Calculated properties

Task: estimate the r²SCAN+U result for RbMnCr₂O₈ (#2).
Answer: absolute value of eQV_zz/h at the manganese nucleus 22.6 MHz, Mn NQR frequency ν_NQR (highest line) 6.76 MHz, principal component of the electric field gradient at the chromium site -1.18 ×10²¹ V/m², (V_xx − V_yy)/V_zz at the Cr site 0.58, absolute value of eQV_zz/h at the chromium nucleus 4.28 MHz and Cr NQR frequency ν_NQR (highest line) 2.26 MHz

Task: estimate the r²SCAN result for Mg₆Ga₈Al (#148).
Answer: CIELAB lightness L* 92, a* value 0.00, b* value 4 and colour coordinate C* (CIELAB) 4

Q: What does r²SCAN+rVV10 give for C₁₀H₄Cl₄O₂ (#88)?
A: The average Bader volume per C atom is 10.6 Å^3, the average Bader volume per H atom is 3.7 Å^3, the average Bader volume per O atom is 14.9 Å^3 and the average Bader volume per Cl atom is 29.3 Å^3.

Task: estimate the HSE result for Rb₂ZrBr₈ (#12).
Answer: computed smallest direct gap 2.97 eV and computed band-gap energy (incl. SOC) 2.90 eV